Computed values

PET-OMat-S (machine-learned potential) run on Y3ThP8 [Pm] finished: energy of formation = -0.97 eV/atom
optB86b-vdW run on CsCl-type RhAl, (110)-oriented surface, 4.2 Å film finished: density of states within about 0.2 eV of the Fermi level = 0.582 states/eV per atom
PBEsol run on ZrGeO4 [F222] finished: static permittivity = 13.2
PBE+D3(BJ) run on Hf3ZrS8 [P2/m], sheet, 1 layer finished: ionization energy = 6.36 eV